formula, symmetry, method, result
MnPaAsO6, P-31c, r2SCAN+U, spacing between the uppermost valence band and the next one of like spin 0.10 eV
MgRh2Ir, Cmmm, DFT (r2SCAN), unscreened plasma energy of the conduction electrons 6.78 eV; smallest principal value of unscreened ħω_p 5.91 eV; lowest plasmon frequency 12.94 eV; negative of the ratio of the real to the imaginary part of the permittivity at 633 nm 0.95; solar energy absorption of an opaque layer 24 %; fraction of daylight transmitted by a 10-nm-thick film 19 %